At the PET-OMat-S (machine-learned potential) level, MoRu4Ge3 (molybdenum ruthenium germanide) (space group I4/mmm) shows a K0 of 211 GPa.